Simulation summary

Formula; Space group; System; lab value; Functional; Calculated min. direct gap [eV]
PtNiS4; P2/m; sheet, 1 layer; -; HSE06+D3(BJ); 1.473
monoclinic CdCs2AsH; P21/m; -; -; optB88-vdW; 1.468
tetragonal Tl2SeBr6(101) slab; I4/m; 5.9 Å film; -; HSE06 hybrid DFT; 3.063
cubic Fr2Se(110) slab; Fm-3m; 6.0 Å film; -; HSEsol; 1.958
orthorhombic HfSr2S4(100) slab; Pbam; 10.9 Å film; -; HSE06 hybrid DFT; 2.349
CsIF; I4/mmm; -; -; HSE06 hybrid DFT; 3.139
tetragonal cadmium oxide(101) slab; I4/mcm; 8.0 Å film; bulk CdO (Fm-3m): smallest direct gap = 2.3 eV (approximate); N12-SX; 2.014
monoclinic At2Br; C2; sheet, 4 layers; -; TASK; 1.330